First-principles data

ZrRuRhGa in F-43m by SevenNet-l3i5 (machine-learned potential) → lowest zone-center optical phonon frequency (negative if imaginary) 116.2 cm^-1